ScAl7N8 (Cm), Cd on Sc's site, an ordered alloy
functional: DFT (r2SCAN)
remark: the spin is unsure
unpaired electron count at charge +1: 2
unpaired electron count at charge 0: 1
unpaired electron count at charge -1: 0.0

ordered Hf0.5Zr0.5O2 (No. 4), point defect Pd_i, alloy with ordered site occupancies
functional: DFT (r2SCAN)
remark: the spin is unsure; a lower state may be missing
unpaired electron count at charge +4: 0.0
unpaired electron count at charge +3: 1
unpaired electron count at charge +2: 0.0
unpaired electron count at charge +1: 1
unpaired electron count at charge 0: 0.0
unpaired electron count at charge -2: 0.0